- MnSb2Se4 (space group C2/m, no. 12), AFM, alternating (001) planes: optB88-vdW net spin moment 0.00 μ_B/atom
- VIrS4 (space group P21/c), at 5 GPa: PBEsol net spin moment 0.26 μ_B/atom